Calculated properties

amorphous form of InGaZnO₄, O atom (bonded to 2 In, 1 Ga and 1 Zn; to 2 In and 1 Zn without the defect; 2.42 Å from the defect) at an O vacancy (charge +2; the missing O was bonded to 1 In, 1 Ga and 2 Zn; nearest metals Ga at 2.0 Å, Zn at 2.1 Å, Zn at 2.2 Å, In at 2.4 Å and Ga at 3.5 Å) by DFT (r2SCAN) (remark: not checked against measurements; a learned potential made the glass; without the cell's charged background, about 0.2 eV higher per unit of positive charge; with the core hole its sign may differ) → initial-state O 1s binding-energy shift (relative to its element's mean in the defect-free film) 0.11 eV, initial-state O 1s binding-energy shift (relative to the same atom without the defect) 0.67 eV